Formula & Symmetry & Case & Functional & Remark & Phonon-limited resistivity at 300 K [μΩ cm] & measured \\
\hline
WSi & P213 & - & DFT-PBEsol & - & 70.0 & - \\
orthorhombic NiSi$_{2}$ (nickel disilicide) & Cmce & - & DFT-PBEsol & - & 18.1 & NiSi2 (Fm-3m): resistivity 50 μΩ cm (approximate) \\
orthorhombic AgAlScSn & Pmmm & keeping the ScAgGaSn lattice & DFT-r2SCAN & - & 11.8 & - \\
Mg2Ag6B & Fm-3m & on the lattice of Mg2Pt6B & DFT-r2SCAN & - & 13.3 & - \\
tetragonal Al$_{4}$Pd$_{5}$Zn & P4/mmm & keeping the MgPd$_{5}$Al$_{4}$ lattice & DFT-r2SCAN & - & 10.0 & - \\
BaAl2H2 & P-3m1 & on the lattice of BaGa2H2 & DFT-r2SCAN & doubtful & 29.2 & - \\
CaNiSi2 & P63/mmc & - & DFT-r2SCAN & - & 14.9 & - \\
trigonal As$_{2}$LaNi$_{2}$ & P-3m1 & - & DFT-PBEsol & - & 23.0 & - \\
cubic Cd$_{3}$Nb & Pm-3m & - & DFT-PBEsol & - & 12.3 & - \\
tetragonal B$_{2}$IrLaRu & I-4m2 & keeping the LaRuCoB$_{2}$ lattice & DFT-r2SCAN & - & 24.0 & - \\
hexagonal OSc$_{2}$ & P6$_{3}$mc & - & DFT-PBEsol & - & 93.8 & - \\
Hf2ZrVN4 & P-6m2 & - & DFT-r2SCAN & doubtful & 122.2 & - \\
orthorhombic CHfV & Fmmm & - & DFT-PBEsol & - & 40.4 & - \\
WRh3 & P63/mmc & - & DFT-PBEsol & - & 19.2 & - \\
Mg3ZrAg4 & P4/mmm & - & DFT-r2SCAN & - & 25.2 & - \\
HfZr2CN2 & I4mm & - & DFT-PBEsol & - & 12.6 & - \\